Simulation summary

Task: estimate the DFT-PBEsol result for the (100) surface of MnPt2Cu6 [C2/m] (10.5 Å film) (remark: not the ground state).
Answer: density of states within about 0.2 eV of the Fermi level 0.466 states/eV per atom, spin polarisation near the Fermi level -6.15 % and largest spin moment on one atom 3.472 μB

Task: estimate the MVS result for Ru₂NiAl₂(110) [#107] (film thickness 6.2 Å).
Answer: density of states within about 0.2 eV of the Fermi level 1.079 states/eV per atom

Task: estimate the DFT-r2SCAN result for the (100) surface of BaNi3Ga2 [P-1] (8.2 Å film).
Answer: density of states within about 0.2 eV of the Fermi level 0.641 states/eV per atom

Task: estimate the HSEsol result for HfIrCoIn(110) [#216] (film thickness 9.0 Å).
Answer: density of states within about 0.2 eV of the Fermi level 0.266 states/eV per atom, spin polarisation near the Fermi level 41.16 % and largest spin moment on one atom 1.688 μB

Q: What does DFT (LDA) give for a thin film exposing the (11-20) face of YbHg₂ (approximately 10 Å thick, with Au on the outermost Hg sites) (remark: doubtful)?
A: The density of states within about 0.2 eV of the Fermi level is 0.429 states/eV per atom.

Q: What does DFT-HSE06 give for InSn(110) [#141] (film thickness 8.6 Å) (remark: doubtful)?
A: The density of states within about 0.2 eV of the Fermi level is 0.435 states/eV per atom.

Q: What does DFT-r2SCAN give for C14 Laves phase LuRe₂(10-10) (film thickness 4.6 Å)?
A: The density of states within about 0.2 eV of the Fermi level is 0.874 states/eV per atom.

Task: estimate the DFT-r2SCAN result for Sc₄ZrRh₅ [#123].
Answer: density of states within about 0.2 eV of the Fermi level 0.488 states/eV per atom

Q: What does DFT-HSE06 give for BaMg₂PtAu(100) [#107] (film thickness 8.7 Å)?
A: The density of states within about 0.2 eV of the Fermi level is 0.344 states/eV per atom.

Q: What does DFT-r2SCAN give for a (10-11) film of Sr4In2Ga (about 14 Å thick (on the ordered crystal's own axes), with Ba for the outermost Sr)?
A: The density of states within about 0.2 eV of the Fermi level is 0.964 states/eV per atom.

Task: estimate the DFT-PBEsol result for a thin film exposing the (100) face of Pd₈Au₃ (roughly 8 Å in thickness, corresponding to a {510} face of the cubic parent).
Answer: density of states within about 0.2 eV of the Fermi level 1.557 states/eV per atom

Task: estimate the DFT-r2SCAN result for PrCu₂Si₂(100) [#139] (film thickness 4.0 Å).
Answer: density of states within about 0.2 eV of the Fermi level 0.798 states/eV per atom, spin polarisation near the Fermi level 53.70 % and largest spin moment on one atom 2.285 μB

Task: estimate the DFT (LDA) result for a thin film exposing the (010) face of TiIr (t_film ≈ 8 Å, surface ∥ parent {110}_tet, Ni replacing the outermost Ir).
Answer: density of states within about 0.2 eV of the Fermi level 1.513 states/eV per atom

Task: estimate the r²SCAN+rVV10 result for Pd₆NiIn₅(001) [#71] (film thickness 12.9 Å).
Answer: density of states within about 0.2 eV of the Fermi level 0.461 states/eV per atom

Q: What does DFT-PBEsol give for Pt₂Ag(11-20) [#164] (film thickness 12.4 Å)?
A: The density of states within about 0.2 eV of the Fermi level is 1.159 states/eV per atom.

Task: estimate the DFT-r2SCAN result for CoTi₂S₄(100) [#12] (film thickness 16.4 Å).
Answer: density of states within about 0.2 eV of the Fermi level 0.424 states/eV per atom, spin polarisation near the Fermi level 14.01 % and largest spin moment on one atom 1.790 μB